DFT results

* underdense amorphous InGaZnO₄ of density 4.75 g/cm³, O atom (neighbours Ga at 1.85 Å (which has 4 O), Ga at 1.89 Å (3 O), In at 2.21 Å (5 O), In at 2.58 Å (5 O); 3.02 Å from the defect) at interstitial H (charge -1; as H on metal; nearest metals Ga at 1.5 Å, Ga at 3.2 Å and In at 4.0 Å): r2SCAN (remark: not checked against measurements; a learned potential made the glass; usually not the lowest form at this charge; without the cell's charged background, about 0.2 eV higher per unit of positive charge; with the core hole its sign may differ) initial-state O 1s binding-energy shift (relative to its element's mean in the defect-free film) 0.09 eV, initial-state O 1s binding-energy shift (relative to the same atom without the defect) 0.82 eV